Lu₃Sc₂N₅ (space group R3̄m, no. 166) by vdW-DF-cx (remark: doubtful: the gap is so narrow that the bands may be crossed or inverted) -> theoretical band gap 0.10 eV